Computed values

We ran r2SCAN+rVV10 on Rb<sub>5</sub>Ca<sub>2</sub>Y<sub>5</sub>Se<sub>12</sub> (space group Pm) (remark: the crystal is unstable) and found that its decomposition energy for Se(s) loss is 4.02 eV per Se atom.